DFT results

At the HSE06-D3//r2SCAN+rVV10 level, PH3 adsorbed on bare α-Al2O3(0001) (coverage 0.73 per nm², intact) (remark: not checked against measurements) shows an adsorption energy E_ads (negative = exothermic) of -1.07 eV.
According to r2SCAN+rVV10, Hf(OEt)4 adsorbed on amorphous SiO2 with 4.1 Si-CH3 per nm² (coverage 0.34 × 10¹⁴ cm⁻², molecular state) (remark: not checked against measurements; one small patch, and a learned potential made the glass; counts from the monomer, though the vapour can be largely dimers) has an adsorption energy E_ads (negative = exothermic) of -0.95 eV.
At the HSE06-D3//r2SCAN+rVV10 level, BCl3 adsorbed on bare monoclinic HfO2(001) (coverage 0.95 per nm², intact) (remark: not checked against measurements; the surface is metastable, as it has a lower form; at best metastable, as a reacted form is lower in r2SCAN+rVV10; a bond of the surface opens) shows an adsorption energy E_ads (negative = exothermic) of -3.15 eV.
At the HSE06-D3//r2SCAN+rVV10 level, SiH4 adsorbed on Si(111), with one F on each top Si atom (coverage 0.87 per nm², intact) (remark: not checked against measurements; an idealized termination) shows an adsorption energy E_ads (negative = exothermic) of -0.18 eV.
According to r2SCAN+rVV10//rev-vdW-DF2, CO on Mo(110) in the presence of 8.9 nm⁻² of preadsorbed CO (1.12 nm² of surface per periodic cell) (remark: the same calculation in rev-vdW-DF2 missed its lab check on clean surfaces) has an E_ads (negative if bound) of -1.98 eV and a ΔΔE_ads vs. clean surface (positive = weaker binding) of 0.19 eV.